Relaxed structures from a DFT study of the etch step SOCl2(g) → Cl (on 1 Ga) + SOCl (on 1 As) (SOCl2 breaking its S-Cl bond) on bare GaAs(110)

They can include metastable forms, forms that only their symmetry keeps from distorting, and reference structures, such as a clean host or a free molecule. Many lattices were held, and may come from another functional. Learned potentials proposed many of the starting structures, and made any amorphous part.

A slab (30 As, 2 Cl, 30 Ga, 1 O and 1 S atoms), relaxed in r2SCAN+rVV10 with the first 24 atoms held:
64
Lattice="11.9803 0 0 0 11.2952 0 0 0 25" pbc="T T F"
As 1.997 1.584 6
As 5.99 1.583 6.001
As 9.984 1.584 6
As 1.997 7.231 6
As 5.99 7.231 6
As 9.984 7.231 6
Ga 0 0.397 6.671
Ga 3.993 0.396 6.671
Ga 7.987 0.396 6.671
Ga 0 6.044 6.671
Ga 3.993 6.044 6.671
Ga 7.987 6.044 6.671
Ga 1.996 2.787 8.159
Ga 5.99 2.787 8.159
Ga 9.984 2.787 8.159
As 0 4.211 8.239
As 3.993 4.21 8.239
As 7.987 4.21 8.239
Ga 1.997 8.434 8.158
Ga 5.99 8.434 8.159
Ga 9.984 8.434 8.158
As 0 9.858 8.238
As 3.993 9.858 8.238
As 7.987 9.858 8.238
Ga 3.992 0.004 10.235
Ga 7.993 0.005 10.234
Ga 11.977 0.001 10.239
As 1.995 1.439 10.24
As 5.991 1.438 10.236
As 9.985 1.442 10.238
Ga 3.987 5.645 10.237
Ga 7.992 5.642 10.239
Ga 11.978 5.644 10.24
As 1.994 7.083 10.236
As 5.989 7.072 10.225
As 9.984 7.083 10.237
As 3.999 4.221 12.238
As 7.988 4.204 12.235
As 11.974 4.208 12.235
As 3.992 9.865 12.237
As 7.989 9.88 12.219
As 11.975 9.863 12.238
Ga 1.999 2.796 12.317
Ga 5.988 2.779 12.321
Ga 9.979 2.769 12.335
Ga 1.994 8.443 12.305
Ga 9.97 8.443 12.309
Ga 6.001 8.455 12.269
Ga 3.985 0.413 13.804
Ga 11.967 0.407 13.81
Ga 8.026 6.038 13.802
Ga 11.977 6.045 13.797
Ga 3.959 6.056 13.807
Ga 7.979 0.293 13.947
As 6.003 7.221 14.416
As 1.99 1.594 14.478
As 5.98 1.595 14.474
As 9.973 1.583 14.493
As 1.981 7.258 14.483
As 9.995 7.25 14.485
O 7.934 10.102 15.636
S 6.773 9.68 16.426
Cl 7.479 8.203 17.672
Cl 6.529 11.201 17.879

A slab (30 As, 2 Cl, 30 Ga, 1 O and 1 S atoms), relaxed in r2SCAN+rVV10 with the first 24 atoms held:
64
Lattice="11.9803 0 0 0 11.2952 0 0 0 25" pbc="T T F"
As 1.997 1.584 6
As 5.99 1.583 6.001
As 9.984 1.584 6
As 1.997 7.231 6
As 5.99 7.231 6
As 9.984 7.231 6
Ga 0 0.397 6.671
Ga 3.993 0.396 6.671
Ga 7.987 0.396 6.671
Ga 0 6.044 6.671
Ga 3.993 6.044 6.671
Ga 7.987 6.044 6.671
Ga 1.996 2.787 8.159
Ga 5.99 2.787 8.159
Ga 9.984 2.787 8.159
As 0 4.211 8.239
As 3.993 4.21 8.239
As 7.987 4.21 8.239
Ga 1.997 8.434 8.158
Ga 5.99 8.434 8.159
Ga 9.984 8.434 8.158
As 0 9.858 8.238
As 3.993 9.858 8.238
As 7.987 9.858 8.238
Ga 3.986 0.004 10.239
Ga 7.99 0.001 10.24
As 1.991 1.434 10.226
As 5.99 1.44 10.241
As 9.994 1.421 10.228
Ga 3.978 5.65 10.23
Ga 8.005 5.648 10.232
Ga 11.978 5.64 10.239
As 1.99 7.086 10.246
As 5.99 7.066 10.224
As 9.991 7.088 10.236
Ga 0.007 11.279 10.249
As 3.994 4.17 12.2
As 7.996 4.164 12.197
As 11.978 4.189 12.218
Ga 5.955 8.574 12.173
As 8.005 9.886 12.25
Ga 1.983 2.739 12.327
Ga 9.995 2.734 12.322
Ga 9.997 8.448 12.302
Ga 2.027 8.461 12.31
As 0.012 9.875 12.275
As 3.966 9.951 12.257
Ga 5.994 2.721 12.374
Ga 3.752 5.927 13.805
Ga 8.217 5.931 13.792
Ga 0.005 6.013 13.782
Ga 0.016 0.429 13.865
Ga 7.946 0.362 13.916
As 5.992 6.962 14.089
Ga 3.977 0.205 14.184
As 1.998 1.629 14.488
As 5.975 1.596 14.52
As 9.968 1.578 14.501
As 1.939 7.268 14.523
As 10.046 7.271 14.499
O 7.344 9.324 15.642
Cl 3.914 10.03 15.879
S 6.368 8.313 16.048
Cl 7.434 6.723 17.041

A slab (30 As, 2 Cl, 30 Ga, 1 O and 1 S atoms), relaxed in r2SCAN+rVV10 with the first 24 atoms held:
64
Lattice="11.9803 0 0 0 11.2952 0 0 0 25" pbc="T T F"
As 1.997 1.584 6
As 5.99 1.583 6.001
As 9.984 1.584 6
As 1.997 7.231 6
As 5.99 7.231 6
As 9.984 7.231 6
Ga 0 0.397 6.671
Ga 3.993 0.396 6.671
Ga 7.987 0.396 6.671
Ga 0 6.044 6.671
Ga 3.993 6.044 6.671
Ga 7.987 6.044 6.671
Ga 1.996 2.787 8.159
Ga 5.99 2.787 8.159
Ga 9.984 2.787 8.159
As 0 4.211 8.239
As 3.993 4.21 8.239
As 7.987 4.21 8.239
Ga 1.997 8.434 8.158
Ga 5.99 8.434 8.159
Ga 9.984 8.434 8.158
As 0 9.858 8.238
As 3.993 9.858 8.238
As 7.987 9.858 8.238
Ga 3.997 0 10.238
As 2.001 1.436 10.23
As 5.996 1.432 10.236
As 9.987 1.433 10.236
Ga 4 5.648 10.233
Ga 7.985 5.647 10.237
Ga 11.974 5.654 10.229
As 1.998 7.078 10.228
As 5.992 7.088 10.239
As 9.98 7.089 10.239
Ga 0.005 11.293 10.242
Ga 7.991 11.291 10.239
As 0.004 4.21 12.212
As 4.006 4.198 12.22
As 7.985 4.209 12.233
As 3.999 9.887 12.236
As 7.988 9.865 12.245
Ga 2.002 2.783 12.304
Ga 5.995 2.76 12.326
Ga 9.983 2.79 12.309
Ga 5.983 8.446 12.313
Ga 9.99 8.446 12.311
Ga 2.017 8.459 12.275
As 0.007 9.872 12.257
Ga 7.977 0.411 13.816
Ga 11.979 0.437 13.818
Ga 4.073 6.015 13.797
Ga 8.005 6.042 13.801
Ga 11.948 6.024 13.792
Ga 3.964 0.305 13.968
As 2.023 7.164 14.387
As 1.986 1.64 14.463
As 5.983 1.586 14.494
As 9.973 1.609 14.48
As 6.022 7.245 14.485
As 9.994 7.247 14.485
Cl 3.97 10.125 16.046
S 1.896 9.297 16.54
Cl 1.059 11.007 17.503
O 2.117 8.353 17.594

A slab (30 As, 2 Cl, 30 Ga, 1 O and 1 S atoms), relaxed in r2SCAN+rVV10 with the first 24 atoms held:
64
Lattice="11.9803 0 0 0 11.2952 0 0 0 25" pbc="T T F"
As 1.997 1.584 6
As 5.99 1.583 6.001
As 9.984 1.584 6
As 1.997 7.231 6
As 5.99 7.231 6
As 9.984 7.231 6
Ga 0 0.397 6.671
Ga 3.993 0.396 6.671
Ga 7.987 0.396 6.671
Ga 0 6.044 6.671
Ga 3.993 6.044 6.671
Ga 7.987 6.044 6.671
Ga 1.996 2.787 8.159
Ga 5.99 2.787 8.159
Ga 9.984 2.787 8.159
As 0 4.211 8.239
As 3.993 4.21 8.239
As 7.987 4.21 8.239
Ga 1.997 8.434 8.158
Ga 5.99 8.434 8.159
Ga 9.984 8.434 8.158
As 0 9.858 8.238
As 3.993 9.858 8.238
As 7.987 9.858 8.238
Ga 7.988 0.001 10.236
As 1.997 1.435 10.237
As 5.989 1.431 10.231
As 9.987 1.433 10.236
Ga 0 5.649 10.237
Ga 3.99 5.646 10.237
Ga 7.989 5.652 10.23
As 1.997 7.087 10.24
As 5.988 7.083 10.234
As 9.985 7.088 10.238
Ga 0.003 11.291 10.241
Ga 3.99 11.291 10.243
As 0.003 4.213 12.232
As 3.993 4.203 12.231
As 7.986 4.211 12.22
As 0.005 9.863 12.246
As 3.996 9.882 12.246
As 7.986 9.87 12.243
Ga 1.997 2.778 12.317
Ga 5.994 2.78 12.305
Ga 9.986 2.793 12.306
Ga 2.012 8.442 12.317
Ga 5.982 8.449 12.298
Ga 9.983 8.443 12.313
Ga 0.006 0.412 13.811
Ga 7.998 0.424 13.804
Ga 3.975 6.036 13.799
Ga 8.003 6.037 13.792
Ga 11.977 6.046 13.803
Ga 4.002 0.329 13.947
As 5.991 7.212 14.44
As 1.993 1.607 14.487
As 6.007 1.617 14.473
As 9.991 1.608 14.48
As 1.991 7.235 14.482
As 9.981 7.24 14.479
Cl 3.881 10.197 16.139
S 6.005 9.9 16.747
O 6.406 11.043 17.514
Cl 5.633 8.354 18.068

A slab (30 As, 2 Cl, 30 Ga, 1 O and 1 S atoms), relaxed in r2SCAN+rVV10 with the first 24 atoms held:
64
Lattice="11.9803 0 0 0 11.2952 0 0 0 25" pbc="T T F"
As 1.997 1.584 6
As 5.99 1.583 6
As 9.984 1.584 6
As 1.997 7.231 6
As 5.99 7.231 6
As 9.984 7.231 6
Ga 0 0.397 6.671
Ga 3.993 0.396 6.671
Ga 7.987 0.396 6.671
Ga 0 6.044 6.671
Ga 3.993 6.044 6.671
Ga 7.987 6.044 6.671
Ga 1.996 2.787 8.159
Ga 5.99 2.787 8.159
Ga 9.984 2.787 8.159
As 0 4.211 8.239
As 3.993 4.21 8.239
As 7.987 4.21 8.239
Ga 1.997 8.434 8.158
Ga 5.99 8.434 8.159
Ga 9.984 8.434 8.158
As 0 9.858 8.238
As 3.993 9.858 8.238
As 7.987 9.858 8.238
Ga 3.992 0.001 10.234
Ga 7.992 0 10.237
As 1.997 1.439 10.236
As 5.992 1.434 10.238
As 9.989 1.436 10.237
Ga 3.994 5.647 10.236
Ga 7.986 5.648 10.235
Ga 11.976 5.649 10.235
As 1.995 7.08 10.233
As 5.99 7.083 10.237
As 9.982 7.086 10.236
Ga 0.004 11.294 10.238
As 0.002 4.225 12.234
As 3.989 4.212 12.235
As 7.988 4.209 12.232
As 0.005 9.864 12.24
As 3.995 9.864 12.217
As 7.989 9.859 12.233
Ga 1.989 2.788 12.315
Ga 5.985 2.79 12.311
Ga 9.987 2.794 12.31
Ga 2.007 8.441 12.301
Ga 5.989 8.438 12.312
Ga 9.989 8.442 12.31
Ga 0.003 0.412 13.807
Ga 7.994 0.393 13.807
Ga 4.017 6.048 13.802
Ga 8.005 6.044 13.796
Ga 0.003 6.061 13.806
Ga 3.961 0.314 13.896
As 1.988 1.613 14.469
As 5.985 1.571 14.46
As 9.981 1.595 14.476
As 2.018 7.243 14.467
As 6.013 7.234 14.474
As 9.989 7.249 14.48
Cl 3.844 9.989 16.046
S 4.94 0.117 17.333
O 4.05 1.202 17.62
Cl 4.983 10.168 19.004
